Relaxed structures from a DFT study of these cases:
- a 2-atom Mg cluster on bare CoSi2(111), ending in a Si-Co-Si trilayer
- a single Mg adatom on bare CoSi2(111), ending in a Si-Co-Si trilayer
- a 3-atom Mg cluster on bare CoSi2(111), ending in a Si-Co-Si trilayer
- a 4-atom Mg cluster on bare CoSi2(111), ending in a Si-Co-Si trilayer
- a 5-atom Mg cluster on bare CoSi2(111), ending in a Si-Co-Si trilayer
- a 6-atom Mg cluster on bare CoSi2(111), ending in a Si-Co-Si trilayer

They can include metastable forms and reference structures, such as a clean host or a free molecule. Learned potentials proposed many of the starting structures, and made any amorphous part.

A slab (Co27Mg6Si54), relaxed in r2SCAN+rVV10 with the first 27 atoms held:
87
Lattice="11.2586 0 0 -5.6293 9.7502 0 0 0 26.1" pbc="T T F"
Si 0 0 2
Si 3.753 0 2
Si 7.506 0 2
Si -1.876 3.25 2
Si 1.876 3.25 2
Si 5.629 3.25 2
Si -3.753 6.5 2
Si 0 6.5 2
Si 3.753 6.5 2
Co 0 2.167 2.766
Co 3.753 2.167 2.766
Co 7.506 2.167 2.766
Co -1.876 5.417 2.766
Co 1.876 5.417 2.766
Co 5.629 5.417 2.766
Co -3.753 8.667 2.766
Co 0 8.667 2.766
Co 3.753 8.667 2.766
Si 1.876 1.083 3.532
Si 5.629 1.083 3.532
Si 9.382 1.083 3.532
Si 0 4.333 3.532
Si 3.753 4.333 3.532
Si 7.506 4.333 3.532
Si -1.876 7.584 3.532
Si 1.876 7.584 3.532
Si 5.629 7.584 3.532
Si 0.008 2.166 5.025
Si 3.744 2.172 5.033
Si 7.514 2.173 5.035
Si -1.877 5.414 5.034
Si 1.883 5.404 5.033
Si 5.625 5.409 5.034
Si -3.756 8.674 5.03
Si -0.003 8.667 5.036
Si 3.764 8.669 5.031
Co 5.624 1.094 5.836
Co 9.4 1.092 5.848
Co 1.884 7.575 5.83
Co 5.633 7.577 5.849
Co 1.867 1.09 5.863
Co -0.001 4.325 5.855
Co 3.75 4.329 5.881
Co 7.502 4.339 5.862
Co -1.891 7.587 5.854
Si 3.745 0.011 6.599
Si 7.506 0.003 6.554
Si 1.868 3.249 6.638
Si 5.622 3.251 6.636
Si 9.379 3.253 6.619
Si -0.005 6.504 6.565
Si 3.746 6.497 6.628
Si 7.501 6.503 6.635
Si 5.628 9.748 6.625
Si 1.871 1.086 8.134
Si 5.613 1.1 8.101
Si 9.41 1.084 8.114
Si 0.009 4.315 8.121
Si 7.513 4.327 8.106
Si -1.879 7.601 8.112
Si 1.892 7.558 8.091
Si 5.633 7.568 8.077
Si 3.739 4.318 8.152
Co 1.868 9.742 8.827
Co 3.752 0.026 8.941
Co 0.009 6.501 8.876
Co 1.864 3.245 8.987
Co 5.65 3.239 9.01
Co 9.37 3.252 8.988
Co 3.756 6.518 8.996
Co 7.481 6.495 9.047
Co 5.627 9.698 8.98
Si -0.005 2.112 9.544
Si 7.515 2.073 9.481
Si 5.557 5.378 9.491
Si -1.875 5.452 9.478
Si -3.723 8.705 9.534
Si 0.043 8.695 9.477
Si 3.667 8.712 9.502
Si 3.751 2.173 9.569
Si 1.871 5.419 9.565
Mg 5.563 7.599 10.952
Mg 7.139 4.054 11.178
Mg -0.957 3.834 11.414
Mg 0.022 6.748 11.411
Mg -1.779 9.32 11.414
Mg -2.89 6.548 11.941

A slab (Co27Mg6Si54, net moment 0.6 μB), relaxed in r2SCAN+rVV10 with the first 27 atoms held:
87
Lattice="11.2586 0 0 -5.6293 9.7502 0 0 0 26.1" pbc="T T F"
Si 0 0 2
Si 3.753 0 2
Si 7.506 0 2
Si -1.876 3.25 2
Si 1.876 3.25 2
Si 5.629 3.25 2
Si -3.753 6.5 2
Si 0 6.5 2
Si 3.753 6.5 2
Co 0 2.167 2.766
Co 3.753 2.167 2.766
Co 7.506 2.167 2.766
Co -1.876 5.417 2.766
Co 1.876 5.417 2.766
Co 5.629 5.417 2.766
Co -3.753 8.667 2.766
Co 0 8.667 2.766
Co 3.753 8.667 2.766
Si 1.876 1.083 3.532
Si 5.629 1.083 3.532
Si 9.382 1.083 3.532
Si 0 4.333 3.532
Si 3.753 4.333 3.532
Si 7.506 4.333 3.532
Si -1.876 7.584 3.532
Si 1.876 7.584 3.532
Si 5.629 7.584 3.532
Si -0.005 2.167 5.017
Si 3.749 2.169 5.024
Si 7.51 2.17 5.021
Si -1.882 5.414 5.018
Si 1.877 5.417 5.023
Si 5.638 5.417 5.027
Si -3.749 8.667 5.022
Si 0 8.659 5.023
Si 3.747 8.667 5.026
Co 5.634 1.083 5.834
Co -0.008 4.331 5.838
Co 5.632 7.591 5.838
Co 1.863 1.086 5.858
Co 9.382 1.086 5.866
Co 3.76 4.338 5.859
Co 7.514 4.331 5.882
Co -1.877 7.574 5.866
Co 1.874 7.579 5.874
Si 3.756 0 6.58
Si 11.256 0 6.635
Si 5.631 3.242 6.609
Si -1.874 3.25 6.643
Si 1.881 3.259 6.607
Si -0.004 6.497 6.633
Si 3.761 6.505 6.633
Si 7.503 6.501 6.638
Si 1.867 9.748 6.616
Si 1.874 1.074 8.111
Si 5.622 1.065 8.087
Si 9.379 1.079 8.101
Si -0.007 4.341 8.055
Si 7.517 4.337 8.149
Si 3.774 4.35 8.121
Si -1.883 7.568 8.133
Si 1.865 7.571 8.136
Si 5.639 7.604 8.058
Co 3.749 0.006 8.9
Co 1.882 3.295 8.938
Co 7.489 0.009 8.978
Co -1.839 3.238 9.045
Co 5.636 3.218 8.968
Co -0.004 6.456 8.995
Co 3.814 6.522 8.985
Co 7.459 6.521 8.993
Co 5.598 9.732 9.038
Si 0.097 2.144 9.442
Si 3.713 2.178 9.479
Si 7.511 2.181 9.508
Si -1.946 5.458 9.528
Si 1.964 5.468 9.513
Si -0.017 8.626 9.53
Si -3.694 8.705 9.544
Si 3.672 8.658 9.519
Si 5.633 5.327 9.557
Mg 0.033 4.356 10.826
Mg 5.622 7.576 10.851
Mg 9.568 1.192 11.056
Mg 3.992 0.135 11.382
Mg 5.606 2.766 11.44
Mg 6.989 0.026 11.589

A slab (Co27Mg6Si54, net moment 0.8 μB), relaxed in r2SCAN+rVV10 with the first 27 atoms held:
87
Lattice="11.2586 0 0 -5.6293 9.7502 0 0 0 26.1" pbc="T T F"
Si 0 0 2
Si 3.753 0 2
Si 7.506 0 2
Si -1.876 3.25 2
Si 1.876 3.25 2
Si 5.629 3.25 2
Si -3.753 6.5 2
Si 0 6.5 2
Si 3.753 6.5 2
Co 0 2.167 2.766
Co 3.753 2.167 2.766
Co 7.506 2.167 2.766
Co -1.876 5.417 2.766
Co 1.876 5.417 2.766
Co 5.629 5.417 2.766
Co -3.753 8.667 2.766
Co 0 8.667 2.766
Co 3.753 8.667 2.766
Si 1.876 1.083 3.532
Si 5.629 1.083 3.532
Si 9.382 1.083 3.532
Si 0 4.333 3.532
Si 3.753 4.333 3.532
Si 7.506 4.333 3.532
Si -1.876 7.584 3.532
Si 1.876 7.584 3.532
Si 5.629 7.584 3.532
Si 0.005 2.175 5.015
Si 3.741 2.177 5.023
Si 7.513 2.179 5.023
Si -1.876 5.418 5.021
Si 1.881 5.406 5.025
Si 5.626 5.404 5.027
Si -3.753 8.673 5.024
Si -0.006 8.667 5.027
Si 3.763 8.668 5.027
Co 5.624 1.101 5.833
Co 9.4 1.1 5.846
Co 1.881 7.571 5.839
Co 5.64 7.57 5.849
Co 1.865 1.095 5.86
Co -0.001 4.332 5.858
Co 3.748 4.328 5.892
Co 7.513 4.338 5.872
Co -1.885 7.58 5.868
Si 3.75 0.009 6.594
Si 7.509 0.003 6.551
Si 0 6.503 6.618
Si 3.753 6.496 6.649
Si 5.632 9.74 6.623
Si 1.87 3.25 6.663
Si -1.871 3.252 6.652
Si 5.629 3.254 6.655
Si -3.746 6.5 6.661
Si 1.866 1.099 8.131
Si 5.603 1.117 8.097
Si 9.395 1.091 8.106
Si 0.005 4.337 8.099
Si 7.516 4.334 8.109
Si -1.881 7.603 8.131
Si 1.877 7.558 8.103
Si 5.646 7.553 8.08
Si 3.735 4.322 8.168
Co 7.487 -0.001 8.813
Co 3.742 0.041 8.915
Co 5.66 3.249 9.025
Co -1.865 3.266 9.047
Co 1.834 3.263 9.038
Co 0.011 6.491 8.969
Co 3.766 6.524 9.01
Co 5.624 9.68 8.954
Co 7.488 6.488 9.101
Si -0.011 2.046 9.508
Si 7.517 2.063 9.492
Si 5.558 5.377 9.544
Si -1.865 5.457 9.538
Si 0.035 8.713 9.47
Si 3.658 8.721 9.475
Si 3.748 2.186 9.579
Si 1.921 5.446 9.602
Si -3.721 8.71 9.571
Mg -0.022 4.14 11.008
Mg 7.465 4.17 10.991
Mg 5.493 7.649 10.954
Mg -1.714 9.585 11.387
Mg 0.009 7.021 11.525
Mg -2.95 6.899 11.789

A slab (Co27Mg6Si54), relaxed in r2SCAN+rVV10 with the first 27 atoms held:
87
Lattice="11.2586 0 0 -5.6293 9.7502 0 0 0 26.1" pbc="T T F"
Si 0 0 2
Si 3.753 0 2
Si 7.506 0 2
Si -1.876 3.25 2
Si 1.876 3.25 2
Si 5.629 3.25 2
Si -3.753 6.5 2
Si 0 6.5 2
Si 3.753 6.5 2
Co 0 2.167 2.766
Co 3.753 2.167 2.766
Co 7.506 2.167 2.766
Co -1.876 5.417 2.766
Co 1.876 5.417 2.766
Co 5.629 5.417 2.766
Co -3.753 8.667 2.766
Co 0 8.667 2.766
Co 3.753 8.667 2.766
Si 1.876 1.083 3.532
Si 5.629 1.083 3.532
Si 9.382 1.083 3.532
Si 0 4.333 3.532
Si 3.753 4.333 3.532
Si 7.506 4.333 3.532
Si -1.876 7.584 3.532
Si 1.876 7.584 3.532
Si 5.629 7.584 3.532
Si 0.006 2.163 5.027
Si 3.743 2.168 5.03
Si 7.514 2.162 5.026
Si -1.868 5.412 5.026
Si 1.882 5.412 5.021
Si 5.633 5.414 5.024
Si -3.758 8.674 5.03
Si 0.009 8.661 5.028
Si 3.759 8.664 5.021
Co 5.624 1.085 5.837
Co 7.513 4.329 5.848
Co -1.88 7.587 5.837
Co 1.87 1.087 5.895
Co 9.392 1.073 5.857
Co 0.014 4.33 5.857
Co 3.75 4.336 5.861
Co 1.897 7.571 5.852
Co 5.625 7.585 5.861
Si 3.749 0.002 6.643
Si -1.868 3.245 6.626
Si 5.635 3.247 6.626
Si -3.748 6.496 6.626
Si 0 6.505 6.61
Si 1.871 9.748 6.61
Si 1.877 3.253 6.67
Si 3.757 6.497 6.665
Si 5.627 9.748 6.67
Si 5.61 1.084 8.103
Si 9.402 1.076 8.134
Si 0.016 4.319 8.134
Si 3.755 4.331 8.107
Si 7.527 4.321 8.112
Si -1.887 7.6 8.102
Si 1.883 7.579 8.126
Si 5.633 7.582 8.107
Si 1.86 1.093 8.182
Co 7.474 0.003 8.902
Co -0.019 6.526 8.902
Co -1.851 3.235 8.958
Co 5.625 3.245 8.962
Co 1.897 3.278 9.039
Co -3.751 6.505 8.962
Co 3.775 6.487 9.048
Co -1.871 9.747 8.972
Co 5.615 9.718 9.039
Si 7.534 2.125 9.498
Si -1.827 5.412 9.498
Si 5.679 5.388 9.505
Si 1.8 5.481 9.533
Si 0 8.667 9.548
Si 3.659 8.701 9.534
Si 3.739 2.124 9.579
Si 0 2.166 9.591
Si -3.723 8.7 9.578
Mg 3.632 4.418 11.093
Mg 5.497 7.647 11.092
Mg 8.674 3.66 11.419
Mg 5.76 2.357 11.481
Mg -2.909 6.839 11.479
Mg 6.198 5.093 12.673

A slab (Co27Mg6Si54), relaxed in RPBE with the first 27 atoms held:
87
Lattice="11.2586 0 0 -5.6293 9.7502 0 0 0 26.1" pbc="T T F"
Si 0 0 2
Si 3.753 0 2
Si 7.506 0 2
Si -1.876 3.25 2
Si 1.876 3.25 2
Si 5.629 3.25 2
Si -3.753 6.5 2
Si 0 6.5 2
Si 3.753 6.5 2
Co 0 2.167 2.766
Co 3.753 2.167 2.766
Co 7.506 2.167 2.766
Co -1.876 5.417 2.766
Co 1.876 5.417 2.766
Co 5.629 5.417 2.766
Co -3.753 8.667 2.766
Co 0 8.667 2.766
Co 3.753 8.667 2.766
Si 1.876 1.083 3.532
Si 5.629 1.083 3.532
Si 9.382 1.083 3.532
Si 0 4.333 3.532
Si 3.753 4.333 3.532
Si 7.506 4.333 3.532
Si -1.876 7.584 3.532
Si 1.876 7.584 3.532
Si 5.629 7.584 3.532
Si -0.005 2.167 5.05
Si 3.748 2.172 5.056
Si 7.51 2.172 5.051
Si -1.884 5.413 5.05
Si 1.882 5.415 5.057
Si 5.642 5.416 5.059
Si -3.747 8.666 5.054
Si -0.001 8.659 5.057
Si 3.746 8.667 5.06
Co 1.864 1.087 5.929
Co 5.632 1.087 5.9
Co 9.381 1.087 5.942
Co -0.007 4.332 5.912
Co 3.769 4.342 5.941
Co -1.879 7.57 5.944
Co 1.873 7.575 5.949
Co 5.633 7.59 5.908
Co 7.514 4.33 5.965
Si 3.758 0 6.699
Si 11.255 0.001 6.744
Si 5.635 3.239 6.738
Si 1.885 3.262 6.718
Si 1.863 9.748 6.725
Si -1.871 3.249 6.758
Si -0.003 6.497 6.751
Si 3.764 6.509 6.755
Si 7.5 6.501 6.758
Si 1.877 1.074 8.228
Si 5.614 1.071 8.2
Si 9.378 1.079 8.234
Si -0.004 4.34 8.182
Si 5.638 7.609 8.176
Si 7.518 4.332 8.281
Si 3.786 4.356 8.252
Si -1.882 7.566 8.259
Si 1.866 7.566 8.258
Co 3.754 0.004 9.056
Co 7.467 0.005 9.105
Co 1.888 3.301 9.085
Co -1.829 3.241 9.208
Co 5.645 3.21 9.152
Co -0.004 6.45 9.164
Co 3.825 6.535 9.163
Co 7.445 6.526 9.164
Co 5.598 9.723 9.199
Si 0.104 2.133 9.638
Si 3.705 2.177 9.697
Si 7.542 2.167 9.73
Si -1.957 5.463 9.737
Si 1.974 5.474 9.726
Si 3.648 8.688 9.742
Si 5.632 5.319 9.789
Si -0.012 8.62 9.752
Si -3.686 8.715 9.755
Mg 0.029 4.345 11.079
Mg 5.604 7.607 11.097
Mg 9.658 1.222 11.461
Mg 4.044 0.153 11.613
Mg 5.635 2.74 11.683
Mg 7.1 0.021 11.843

A slab (Co27Mg6Si54), relaxed in RPBE with the first 27 atoms held:
87
Lattice="11.2586 0 0 -5.6293 9.7502 0 0 0 26.1" pbc="T T F"
Si 0 0 2
Si 3.753 0 2
Si 7.506 0 2
Si -1.876 3.25 2
Si 1.876 3.25 2
Si 5.629 3.25 2
Si -3.753 6.5 2
Si 0 6.5 2
Si 3.753 6.5 2
Co 0 2.167 2.766
Co 3.753 2.167 2.766
Co 7.506 2.167 2.766
Co -1.876 5.417 2.766
Co 1.876 5.417 2.766
Co 5.629 5.417 2.766
Co -3.753 8.667 2.766
Co 0 8.667 2.766
Co 3.753 8.667 2.766
Si 1.876 1.083 3.532
Si 5.629 1.083 3.532
Si 9.382 1.083 3.532
Si 0 4.333 3.532
Si 3.753 4.333 3.532
Si 7.506 4.333 3.532
Si -1.876 7.584 3.532
Si 1.876 7.584 3.532
Si 5.629 7.584 3.532
Si 1.877 5.411 5.048
Si 3.758 8.669 5.048
Si 0.001 2.166 5.052
Si 3.739 2.172 5.059
Si 7.51 2.165 5.06
Si -1.873 5.414 5.06
Si 5.628 5.418 5.058
Si -3.765 8.676 5.059
Si 0.009 8.662 5.06
Co 5.618 1.087 5.905
Co 9.393 1.079 5.934
Co 0.009 4.326 5.934
Co 3.745 4.34 5.942
Co 7.507 4.333 5.929
Co -1.885 7.591 5.906
Co 1.9 7.57 5.922
Co 5.62 7.587 5.942
Co 1.864 1.091 5.974
Si 7.497 0 6.716
Si 5.63 3.248 6.745
Si -3.751 6.5 6.745
Si -0.005 6.508 6.716
Si 3.744 0.005 6.755
Si -1.873 3.248 6.752
Si 1.874 3.256 6.788
Si 3.759 6.497 6.784
Si 5.623 9.749 6.788
Si 5.6 1.087 8.215
Si 3.75 4.335 8.238
Si 7.519 4.325 8.243
Si -1.894 7.607 8.215
Si 1.886 7.578 8.235
Si 5.626 7.585 8.238
Si 1.85 1.099 8.305
Si 9.393 1.084 8.254
Si 0.005 4.323 8.254
Co 7.464 0.003 9.047
Co -0.024 6.535 9.047
Co 3.748 0.003 9.131
Co -1.864 3.243 9.14
Co 5.615 3.239 9.126
Co -3.75 6.518 9.127
Co 1.888 3.284 9.214
Co 3.778 6.485 9.235
Co 5.606 9.723 9.213
Si 7.525 2.115 9.712
Si -1.822 5.426 9.711
Si 5.694 5.379 9.73
Si 1.786 5.493 9.728
Si -0.006 8.67 9.746
Si 3.642 8.707 9.728
Si 3.732 2.124 9.791
Si -0.004 2.169 9.796
Si -3.727 8.707 9.791
Mg 3.593 4.454 11.364
Mg 5.447 7.662 11.363
Mg 8.601 3.702 11.668
Mg 5.747 2.453 11.751
Mg -3 6.8 11.751
Mg 6.11 5.142 13.023
